Within r2SCAN, Ti3Sn (Pm-3m, no. 221) ([111] axis strained uniaxially by +1%) (remark: doubtful) is found to have an avg. Fermi velocity vF of 1.881 10⁵ m/s.

Ba3SrTa2O9 (P-3m1, no. 164) (+1.2% equibiaxial strain in (10-10)) was studied in PET-OMat-S (machine-learned potential), where its min. optical phonon freq. at Γ (imag. as negative) equals -77.96 cm^-1.

ordered In0.4Ga0.6Sb (I-4m2, no. 119) was studied in HSE06, where its calculated minimum direct band gap equals 0.431 eV and its directional harmonic mean hole mass ⟨1/mh*⟩⁻¹ equals 0.063 m0. In experiments on In0.4Ga0.6Sb (alloy, F-43m), the band gap is 0.4 eV (polycrystal, 300 K, electrical and optical) and the hole mass is 0.35 m_e (polycrystal, 300 K).

CsKS (R-3m, no. 166) was studied in HISS, where its calculated Eg equals 3.40 eV.

LuRuIrGa2 (I-4m2, no. 119) was studied in HSE06, where its min. optical phonon freq. at Γ (imag. as negative) equals 40.16 cm^-1.

Zr2RuRh (Fm-3m) was studied in LDA (remark: without LO-TO splitting), where its highest phonon wavenumber at q = 0 (without LO–TO splitting) equals 209 cm^-1.

MoSeTe (Pm, no. 6) was studied in r²SCAN+D3(BJ) (remark: doubtful), where its electron effective mass equals 0.67 m0.

ordered In0.5Al0.5Zn (P4/mmm, no. 123) was studied in HSE06, where its density of states within about 0.2 eV of the Fermi energy equals 0.302 states/eV per atom.